Calculations on monoclinic CrP₂O₇ (P2₁/c, no. 14) with r2SCAN+U yield a mean net atomic charge of Cr from Bader analysis of 2.22 e, a mean net atomic charge of P from Bader analysis of 3.90 e and a mean net atomic charge of O from Bader analysis of -1.43 e.